DFT results

shorted KNbO3-based FeCAP (P4mm phase, (001) orientation) with Al(001) electrodes, 16 cation planes thick, ending in NbO2 below and KO above, fcc Al strained to fit the film, abrupt single-domain model, polarized toward the top interface by PBEsol with a finer k-mesh on r2SCAN+rVV10 geometries (remark: the same calculation in HSE06 missed its lab check; an electrode reconstructed; sensitive to the k-mesh; carriers spilled into the film in r2SCAN+rVV10, so barriers and fields reflect a pinned band edge, not the interface) -> electron barrier (interface that the polarization points away from) -0.33 eV, electron barrier (interface that the polarization points toward) -0.32 eV, hole barrier (interface that the polarization points away from) 1.88 eV, hole barrier (interface that the polarization points toward) 1.86 eV